Simulation summary

crystal  system  functional  remark  result
vapor-phase ligand metathesis of TiBr4 with Zn(C2H5)2 giving Ti(C2H5)Br3 and Zn(C2H5)Br  -  ωB97M-V//ωB97X-D3(BJ)  not checked against measurements; part of the path wasn't followed, so the barrier may be higher  activation enthalpy ΔH‡ at 298 K relative to separated reactants (singlet pathway) -1.2 kJ/mol
the gas-phase reaction SiCl(CH3)3 + Si(CH3)(OSiH3)3 → Si(CH3)4 + SiCl(OSiH3)3  second reactant: a molecular model of a methyl; surface modeled: a low-k organosilicate  r2SCAN-D4//ωB97X-D3(BJ)  not checked against measurements; another of the model's groups binds in the highest saddle, which may lie too low  singlet TS enthalpy at 298 K with respect to the isolated reactants (step 1 of 2) 215.4 kJ/mol
the gas-phase ligand exchange Cu(acac)2 + AlH3 → CuH(acac) + AlH2(acac)  acac: acetylacetonate  PW6B95-D3(BJ)//ωB97X-D3(BJ)  not checked against measurements; a far lower saddle may exist  transition-state enthalpy at 298 K (relative to the separated reactants, doublet path, step 2 of 2) -120.6 kJ/mol
gas-phase ligand exchange Pt(acac)2 + SiH2Cl2 → Pt(acac)Cl + SiH2ClOC(CH3)(CHC(CH3)(O))  acac: acetylacetonate  r2SCAN-D4//ωB97X-D3(BJ)  not checked against measurements  singlet TS enthalpy at 298 K with respect to the isolated reactants (step 1 of 2) 113.7 kJ/mol
the gas-phase oxygen transfer Ru(PhEt) + N2O → RuO(PhEt) + N2  PhEt: ethylbenzene  r2SCAN-D4//ωB97X-D3(BJ) (ωB97X-V for some structures)  the same calculation in ωB97M-V missed its lab check on activation energies; a lower saddle may exist  enthalpy change from the isolated reactants to the transition state of step 1 of 2 on the S = 1 surface at 298 K -45.8 kJ/mol
the gas-phase ligand exchange Pt(MeCp)(CH3)3 + AlH(CH3)2 → PtH(MeCp)(CH3)2 + Al(CH3)3  -  ωB97M-V//ωB97X-D3(BJ)  not checked against measurements  singlet TS enthalpy at 298 K with respect to the isolated reactants (step 1 of 2) 32.2 kJ/mol
gas-phase oxidative addition Cu(hfac) + Si2H6 → Cu(SiH3)2(hfac)  hfac: hexafluoroacetylacetonate  r2SCAN-D4//ωB97X-D3(BJ)  the same calculation in ωB97M-V missed its lab check on activation energies  singlet TS enthalpy at 298 K with respect to the isolated reactants (step 2 of 2) -122.3 kJ/mol
formation of CoCl and CH3Cl from CoCl2 and CH3 via gas-phase abstraction  -  ωB97M-V//ωB97X-D3(BJ)  this method missed its lab check on activation energies; the saddle lies below the separated products; part of the path wasn't followed, so the barrier may be higher  transition-state enthalpy at 298 K (relative to the separated reactants, triplet path) 8.6 kJ/mol
vapor-phase ligand metathesis of RhCl(PF3)2 with SiH2Cl2 giving RhH(PF3)2 and SiHCl3  -  r2SCAN-D4//ωB97X-D3(BJ)  not checked against measurements  singlet TS enthalpy at 298 K with respect to the isolated reactants (step 1 of 2) -59.8 kJ/mol
gas-phase reaction of Ru(CH2CHCH2)2 with H2 giving the oxidative-addition product RuH2(CH2CHCH2)2  -  ωB97M-V//ωB97X-D3(BJ)  this method missed its lab check on activation energies  singlet TS enthalpy at 298 K with respect to the isolated reactants (step 2 of 2) -64.9 kJ/mol
gas-phase reaction Al(CH3CH(CH3)O)(CH3)2 + SiH(OSiH3)3 → Al(Si(OSiH3)3)(CH3)2 + CH3CH(CH3)OH  second reactant: a molecular model of a hydride; surface modeled: silica  r2SCAN-D4//ωB97X-D3(BJ)  not checked against measurements; another of the model's groups binds in the highest saddle, which may lie too low  singlet TS enthalpy at 298 K with respect to the isolated reactants (step 2 of 2) 110.8 kJ/mol
gas-phase ligand exchange Ni(CH2CHCH2)Cp + AlI3 → NiCpI + Al(CH2CHCH2)I2  -  r2SCAN-D4//ωB97X-D3(BJ)  not checked against measurements; spin-contaminated  singlet TS enthalpy at 298 K with respect to the isolated reactants (step 1 of 2) -15.0 kJ/mol